Computed values

Al(Me-amd)(CH₃)₂ on the Al/Co-terminated CoAl(110) surface, Me-amd: N,N'-dimethylacetamidinate by detailed balance with unit sticking on optB88-vdW//rev-vdW-DF2 (remark: the same calculation in rev-vdW-DF2 missed its lab check on binding energies; a bond is so stretched that an adsorbate may be little more than its pieces) → log₁₀ of the desorption rate coefficient in s⁻¹ at 200 °C 0.6
bare, distorted (100) surface of cubic TaN, N atom (bonded to 2 C and Hf, and to Ta of the surface; N-C 1.47 to 1.48 Å, N-Hf 2.13 Å, N-surface Ta 2.37 Å) of intact adsorbed Hf(NEtMe)4, coverage = 0.65/nm2 by PBEsol ΔSCF on r²SCAN+rVV10 geometries (remark: its lab check passed, but had no case like this; the thin slab distorts; the surface is metastable, as it has a lower form; the slab is probably too thin, so it may be 0.4 eV off; the hole is probably overscreened in this small cell) → N 1s core-level binding energy (CLBE, Fermi-level reference, aligned to one measured peak) 399.81 eV, EB(N 1s) − EB(substrate N 1s) 1.18 eV